Simulation summary

revPBE run on wurtzite gallium antimonide(11-20), 8.8 Å thick (remark: doubtful: it includes the strain energy of another functional's geometry) finished: E_surf = 0.30 J/m²
r²SCAN run on SnSi2N4(010) [#11], 6.1 Å thick finished: E_vac − E_CBM = 5.09 eV
SevenNet-0+D3(BJ) (machine-learned potential) run on Cs2HF(11-20) [#166], 4.3 Å thick finished: E_surf = 0.22 J/m²
HSE06 run on Ge3Si [P3m1], (11-20) surface, 11.8 Å film, hydrogen-capped finished: E_vac − E_CBM = 3.25 eV
PBEsol run on Rb4HCl3 [#123], Se_Cl (site 1 of 2), 1 out of 12 finished: energy of substitution = 3.38 eV
LDA run on ordered FeS0.5Se0.5 [#99] finished: electronic DOS in a window of about ±0.2 eV centered on the Fermi energy = 0.633 states/eV per atom, average vF = 2.747 10⁵ m/s
MACE-MPA-0 (machine-learned potential) run on Na7LiSe4 [P-43m] finished: VRH shear modulus G = 15.66 GPa, VRH Young's modulus = 39.63 GPa, highest Gamma-point phonon wavenumber of the calculated cell = 233.2 cm⁻¹, alloy formation enthalpy from the Fm-3m parent compounds Li2Se and Na2Se = 18.01 meV/atom, Poisson's ratio (Voigt–Reuss–Hill average) = 0.266, polycrystalline longitudinal elastic wave velocity vl = 4.353 km s⁻¹
RPBE run on intermetallic PtAu3 [#12] finished: calculated band gap Eg = 0.00 eV
PBEsol run on alpha-zirconium monosilicide(100), 3.5 Å thick finished: work function = 3.11 eV
rev-vdW-DF2 run on α-germanium selenide [#62], free-standing 2D crystal, thickness 1 layer finished: ΔEf = -0.13 eV per atom
r²SCAN run on β-TaNO(001), 10.3 Å thick finished: mean nearest-neighbour (NN) spacing = 1.967 Å, extent of the slab's atomic coordinates along the surface normal = 9.893 Å, shortest interatomic distance = 1.910 Å
LDA run on vanadium platinum selenide (VPt3Se8) [#164] finished: electronic DOS in a window of about ±0.4 eV centered on the Fermi energy = 0.393 states/eV per atom, spin polarisation of the electronic states near the Fermi level = 41.39 %, max. atomic spin moment ms = 1.731 Bohr magnetons
LDA run on ordered In0.5Ga0.5Se [#156] finished: ΔEf = -0.50 eV per atom
PBE run on ZrHf2S3Se3, free-standing 2D crystal finished: ionization potential (IP) = 5.81 eV
PBEsol+D3 run on Ga2AlIn3S3Se3 [#8] (remark: doubtful: it includes the strain energy of another functional's geometry) finished: ΔEf = -0.62 eV per atom
PW91 run on Au5CuSn6 [P-3m1], neutral Sn vacancy (site 1 of 3), 36-atom cell, from the pure elements (remark: doubtful: it includes the strain energy of another functional's geometry) finished: defect formation energy = 1.20 eV